First-principles data

With r2SCAN molecular dynamics, we obtain for the O knock-on in HfO₂ (baddeleyite-type monoclinic phase, a < b < c, β = 99°, 3 Hf neighbours, 192 atoms at 0 K, PKA launched ≈3° from [1̄00], at 59° to the closest bond vector, impact parameter 1.0 Å to the Hf atom 3.4 Å along the path, one run with a 42.8 eV PKA) (remark: the pseudopotentials are a few % off in the closest collision) a time of maximum E_pot of 13.3 fs, a displacement of the primary knock-on atom from its lattice site at maximum potential energy of 2.46 Å, a minimum Hf–Hf distance reached in the cell of 2.85 Å, a minimum Hf–O pair separation r_min attained in the simulation box of 1.27 Å and a minimum O–O distance reached in the cell of 1.09 Å.